DFT results

We ran r2SCAN0 on BaSi4O9 [P-6c2] and found that its high-frequency relative permittivity is 2.62, its frequency of the lowest Γ-point optical mode is 80 cm-1 and its maximum zone-center phonon frequency with LO-TO splitting is 1213 cm-1. When rhombohedral Al4C3 [R-3m] is calculated with DFT-HSE06, the high-frequency relative permittivity is 7.03, the frequency of the lowest Γ-point optical mode is 178 cm-1 and the maximum zone-center phonon frequency with LO-TO splitting is 890 cm-1. We ran r2SCANh on tetragonal MgHgSi$_2$As$_4$ [I-4] and found that its high-frequency relative permittivity is 10.63, its frequency of the lowest Γ-point optical mode is 50 cm-1 and its maximum zone-center phonon frequency with LO-TO splitting is 412 cm-1. We ran HSE06, on the structure from r2SCAN+U on triclinic LiCrMo$_2$O$_8$ [P-1] and found that its high-frequency relative permittivity is 3.77. When orthorhombic calcium thiogallate [Fddd] is calculated with r2SCANh, the high-frequency relative permittivity is 4.98, the frequency of the lowest Γ-point optical mode is 55 cm-1 and the maximum zone-center phonon frequency with LO-TO splitting is 418 cm-1. When hexagonal Zr$_2$N$_2$S [P6$_3$/mmc] is calculated with r2SCANh, the high-frequency relative permittivity is 8.07, the frequency of the lowest Γ-point optical mode is 72 cm-1 and the maximum zone-center phonon frequency with LO-TO splitting is 707 cm-1. When orthorhombic Bi$_2$TiO$_5$ [Cmc2$_1$] is calculated with DFT-HSE06, the high-frequency relative permittivity is 4.61, the frequency of the lowest Γ-point optical mode is 52 cm-1 and the maximum zone-center phonon frequency with LO-TO splitting is 918 cm-1. We ran r2SCANh on takedaite (tricalcium diborate) and found that its high-frequency relative permittivity is 2.92, its frequency of the lowest Γ-point optical mode is 78 cm-1 and its maximum zone-center phonon frequency with LO-TO splitting is 1390 cm-1. We ran DFT-r2SCAN on triclinic Ba$_5$W$_2$N$_7$ [P-1] and found that its high-frequency relative permittivity is 5.67, its frequency of the lowest Γ-point optical mode is 54 cm-1, its maximum zone-center phonon frequency with LO-TO splitting is 878 cm-1, its lowest polar transverse optical phonon frequency ω$_{TO}$ is 59 cm-1 and its static birefringence is 0.626. In the lab, ZrS2 (P-3m1) shows an electronic permittivity of 9.23 (CdI2 type, in the basal plane, 298 K, infrared reflectance). We ran HSE06+D3 on trigonal zirconium(IV) sulfide [P-3m1] and found that its high-frequency relative permittivity is 8.02, its frequency of the lowest Γ-point optical mode is 173 cm-1 and its maximum zone-center phonon frequency with LO-TO splitting is 370 cm-1. We ran DFT-r2SCAN on K2CdSnO4 [C2] and found that its high-frequency relative permittivity is 3.30, its frequency of the lowest Γ-point optical mode is 103 cm-1, its maximum zone-center phonon frequency with LO-TO splitting is 688 cm-1 and its average frequency of the IR-active modes is 140 cm-1. We ran HSEsol on orthorhombic ordered Ga$_{0.2}$Al$_{0.8}$Sb [Imm2] and found that its high-frequency relative permittivity is 10.55, its frequency of the lowest Γ-point optical mode is 54 cm-1 and its maximum zone-center phonon frequency with LO-TO splitting is 341 cm-1.